DFT results

c-In₂O₃, nitrogen on the oxygen site (N(O)), charge +2, spin 1/2, about C1 symmetry, nucleus: In with 5 O at 2.11 to 2.23 Å and 1 N at 2.32 Å, 2.32 Å from the atom with the most spin; HSE06; C_Q(¹¹⁵In) 148 MHz; η_EFG 0.59; ∫(ρ↑ − ρ↓) dV over the atom's Voronoi cell -0.002 electrons; local s-channel spin population (PAW-sphere projection) -0.004 electrons; p-projected spin magnetization within the atom's PAW sphere -0.001 electrons; d-projected spin magnetization within the atom's PAW sphere 0.003 electrons